Computed values

Within DD-r²SCAN, C on O's site in α-quartz SiO2 in P3221 (net spin 1 μB at charge +1 and 2 μB at charge 0, in a metastable form at charge +1) (remark: one charge is never the lowest (negative U); such values missed their lab check) is found to have a full width at half maximum of the emission band at 0 K for electron capture at charge +1 of 0.69 eV and an emission FWHM at 0 K for hole capture in charge state 0 of 0.65 eV.
Within r²SCAN, the 19.1°[111] (-1 5 -4)/(-1 2 -1) ATGB in fcc Rh (remark: not checked against measurements) is found to have a grain boundary energy (γgb) of 1.62 J/m^2.
Within r²SCAN + Boltzmann transport with a constant mean free path, Ni3Sn-type Rh3Mo (r2SCAN structure) (remark: not checked against measurements) is found to have a transverse ordinary magnetoresistance Δρ/ρ0 (three-axis mean, B × mean free path = 100 T·nm) of 1.2 %, a transverse ordinary magnetoresistance Δρ/ρ0 (three-axis mean, B × mean free path = 1000 T·nm) of 36 %, a longitudinal orbital magnetoresistance Δρ/ρ at Bℓ = 100 T nm, averaged over three axes of 0.37 % and a longitudinal orbital magnetoresistance Δρ/ρ at Bℓ = 1000 T nm, averaged over three axes of 6.8 %.
Within ωB97M-V//ωB97X-D3(BJ), the gas-phase dissociative electron attachment e⁻ + CFClBr2 → CFClBr⁻ + Br (remark: not checked against measurements) is found to have a 0 K thermochemical limit for the reaction of 0.27 eV.
Within r²SCAN+rVV10, the reaction Ru(EtCp)2 → C14H17Ru* + H* (by C-H scission; Ru(EtCp)2 = bis(ethylcyclopentadienyl)ruthenium) at a full inhibitor layer of trimethoxy(propyl)silane (bound by Si(nPr)(OMe)3 → SiC5H13O2* + CH2O* + ½ H2; 2.0 per nm²) on bare Mo(110) (1.54 nm² cell) (remark: an unconfirmed saddle) is found to have a d(C–H) of the reacting pair at the TS of 1.51 Å, a d(H–Mo) of the reacting pair at the TS of 1.85 Å and a d(C–Mo) of the reacting pair at the TS of 2.28 Å.
MoOBr4 on Si-terminated Mo3Si(110) was studied in r²SCAN+rVV10//rev-vdW-DF2 (remark: the same calculation in rev-vdW-DF2 missed its lab check), where its E_ads (negative if bound) equals -4.00 eV and its formation energy taking Mo(s), HBr(g), H2O(g) and H2(g) as the reference states equals -4.96 eV.
Within CCSD(T)//ωB97X-D3(BJ), the gas-phase dissociation ScCl2(NHMe) → ScCl2 + NHMe (remark: not checked against measurements) is found to have a BDE(0 K) of 4.49 eV.
Within PBEsol on r²SCAN geometries, Al on C's site in TaC in Fm-3m (remark: not checked against measurements) is found to have a heat of solution of aluminum (references: bulk Al, diamond-phase carbon) of 5.61 eV.
Within r²SCAN, a Zn atom (bonded to 5 O; to 6 O without the defect; 2.10 Å from the defect) at an O vacancy holding two H (charge +2; as one H on metal and a hydroxyl; the missing O was bonded to 1 Ga and 3 Zn; nearest metals Ga at 1.7 Å, Zn at 2.1 Å, Zn at 2.2 Å, Zn at 2.7 Å and Ga at 3.0 Å) in amorphous InGaZnO_x (In/Ga/Zn molar ratio 1/3/2) (remark: not checked against measurements; a learned potential made the glass; includes a lasting rearrangement of the glass; without the cell's charged background, about 0.2 eV higher per unit of positive charge; with the core hole its sign may differ) is found to have a Zn 1s XPS binding energy shift (initial-state approximation) referenced to the mean of all Zn sites in the defect-free film of 0.05 eV and an initial-state Zn 1s core-level binding energy shift relative to the same atom in the defect-free structure of 0.52 eV.
A surface O atom (bonded to H and Si, and to B of the adsorbate; donating an H bond to O; 0.1 Å below the adsorbate-free surface's top heavy atom) beside intact adsorbed BF3 on Si(100)-(2×1), with one OH and one H on each dimer, and every OH on the same side of the row (coverage 0.85 per nm²) was studied in PBEsol ΔSCF on r²SCAN+rVV10 geometries (remark: its lab check passed, but had no case like this), where its BE(O 1s) relative to E_vac of the surface prior to adsorption (single-line experimental calibration) equals 538.14 eV.
a substrate-free HfO2 film 6 cation layers thick, cut parallel to the (010) plane of the monoclinic P21/c crystal (with 2 NH3 taken up on each face per 26 Å² cell) was studied in HSE06 on r²SCAN+rVV10 geometries (remark: not checked against measurements; sensitive to the arrangement of H; the k-mesh can miss a band edge), where its ionization energy averaged over both surfaces equals 5.25 eV, its E_vac − E_CBM averaged over both faces equals 0.67 eV and its calculated E_gap (counting any surface states) equals 4.58 eV.
Zn-substituted rutile TiO2 (12-f.u. supercell, 1 Zn_Ti, 1 oxygen vacancy) (lowest arrangement found, stress-free, space group Pm, the ideal rutile cell's axes a ≤ b, single domain at 0 K and fixed strain) was studied in GGA-PBEsol (remark: the same calculation in r2SCAN+rVV10 missed its lab check; a very soft mode makes the permittivity uncertain along one axis; the cell is polar, so this may be a frozen ferroelectric's response; undoped rutile TiO2 comes out much too soft), where its avg. static dielectric constant κ equals 207, its static k-value in the a direction equals 110, its static permittivity εb equals 110 and its total (ionic + electronic) dielectric constant in the c direction equals 399.